With DFT (r2SCAN), we obtain for an In atom (bonded to 6 O; 2.71 Å from the defect) at an O vacancy holding two H (charge +2; as one H on metal and a hydroxyl; the missing O was bonded to 1 In, 1 Ga and 1 Zn; nearest metals Ga at 1.8 Å, In at 2.1 Å, Zn at 2.6 Å, Ga at 3.1 Å and Zn at 3.8 Å) in low-density amorphous InGaZnO4 (4.75 g/cm³) (remark: not checked against measurements; a learned potential made the glass; without the cell's charged background, about 0.2 eV higher per unit of positive charge; with the core hole its sign may differ) an In 1s binding energy shift without final-state effects, relative to the In average in the defect-free film of 0.00 eV and an initial-state chemical shift of the In 1s XPS binding energy from the same atom's defect-free value of 0.20 eV.